DFT results

formula & system & functional & remark & result \\
\hline
a regular Si-Si bond with added O near the interface of SiO2 on Si(001) (model 3) & 1.6 Å into the Si from interface 1 & DFT-r2SCAN & one site in one model; one charge is only metastable; the defect moves or rebonds away from this site; the same calculation in HSE06 missed its lab check & transition level above valence band of Si (+2/0) -0.67 eV \\
a Si dangling bond (backed by two Si and one O) near the interface of La-doped HfO2/SiO2 on Si(001) & 0.4 Å into the Si from interface 4, the lower (001) face of Si against SiO2 & HISS & one site in one model; one charge is only metastable; the same calculation in HSE06 failed its lab check & transition level above valence band of Si (0/-1) 1.51 eV \\